{"formula": "Sr4Hf3O10", "sg": "I4/mmm", "case": "(110) in-plane biaxial strain of -0.5%", "xc": "MACE-MPA-0 (machine-learned potential)", "energy relative to the unstrained cell [meV/atom]": 0.632, "mean in-plane stress, positive in tension [GPa]": -1.383}
{"formula": "AlN", "sg": "Fm-3m", "case": "-1.5% uniaxial strain along [001]", "xc": "MEAM (force field)", "energy relative to the unstrained cell [meV/atom]": 2.533, "uniaxial stress, positive in tension [GPa]": -6.527}
{"formula": "HfCoSi", "sg": "Pnma", "case": "(010) in-plane biaxial strain of -1%", "xc": "MACE-MPA-0 (machine-learned potential)", "energy relative to the unstrained cell [meV/atom]": 2.343, "mean in-plane stress, positive in tension [GPa]": -2.635}
{"formula": "Ag4Al3", "sg": "I4mm", "case": "+2.4% biaxial strain in the (001) plane, other dimensions held", "xc": "PET-OMAD-S (machine-learned potential)", "energy relative to the unstrained cell [meV/atom]": 12.04, "mean in-plane stress, positive in tension [GPa]": 4.521}
{"formula": "Mg3ZnO4", "sg": "Pmmm", "case": "+1% biaxial strain in the (100) plane", "xc": "PBEsol", "energy relative to the unstrained cell [meV/atom]": 1.949, "mean in-plane stress, positive in tension [GPa]": 3.561}
{"formula": "Mo8Cr", "sg": "I4/mmm", "case": "-1% biaxial strain in the (001) plane", "xc": "PET-OMAD-S (machine-learned potential)", "energy relative to the unstrained cell [meV/atom]": 4.263, "mean in-plane stress, positive in tension [GPa]": -4.635}
{"formula": "Pd8Te", "sg": "I4/mmm", "case": "+2.25% [110] uniaxial strain, lateral dimensions fixed", "xc": "GFN1-xTB (tight binding)", "energy relative to the unstrained cell [meV/atom]": 4.817, "uniaxial stress, positive in tension [GPa]": 3.599}
{"formula": "Na2ThSb2", "sg": "P-3m1", "case": "+1.5% [1-100]/[11-20] shear strain", "xc": "HSE06", "energy relative to the unstrained cell [meV/atom]": 0.540, "shear stress [GPa]": 0.366}
{"formula": "Y2GaAl4Si", "sg": "Amm2", "case": "+1.5% biaxial strain in the (001) plane", "xc": "HSE06", "remark": "doubtful", "energy relative to the unstrained cell [meV/atom]": 1.661}
{"formula": "Nb", "sg": "Im-3m", "case": "+1.6% biaxial strain in the (110) plane", "xc": "ADP (force field)", "energy relative to the unstrained cell [meV/atom]": 6.147, "mean in-plane stress, positive in tension [GPa]": 3.377}
{"formula": "LiLa2TaO6", "sg": "P21/c", "case": "+2.4% shear strain between [100] and [010]", "xc": "r2SCAN", "energy relative to the unstrained cell [meV/atom]": 1.127, "shear stress [GPa]": 1.164}
{"formula": "LiBa4Bi3O12", "sg": "Im-3m", "case": "+2% uniaxial strain along [111], other dimensions held", "xc": "PBEsol", "energy relative to the unstrained cell [meV/atom]": 2.912, "uniaxial stress, positive in tension [GPa]": 3.159}
{"formula": "Co2NiCu", "sg": "P21/m", "case": "+3% [100] uniaxial strain, lateral dimensions fixed", "xc": "PET-OMat-S (machine-learned potential)", "energy relative to the unstrained cell [meV/atom]": 8.894, "uniaxial stress, positive in tension [GPa]": 8.265}
{"formula": "ordered CdSe0.5Te0.5", "sg": "P3m1", "case": "+1.5% [0001]/[11-20] shear strain", "xc": "MACE-MPA-0+D3(BJ) (machine-learned potential)", "energy relative to the unstrained cell [meV/atom]": 0.225, "shear stress [GPa]": 0.148}
{"formula": "PdCu2Te6", "sg": "P-31m", "case": "+0.5% biaxial strain in the (0001) plane", "xc": "MACE-MPA-0 (machine-learned potential)", "energy relative to the unstrained cell [meV/atom]": 0.336, "mean in-plane stress, positive in tension [GPa]": 0.444}
{"formula": "Cr3Se4", "sg": "P-1", "case": "(001) in-plane biaxial strain of +3%", "xc": "PET-OMat-S (machine-learned potential)", "remark": "doubtful", "energy relative to the unstrained cell [meV/atom]": 11.45, "mean in-plane stress, positive in tension [GPa]": 2.982}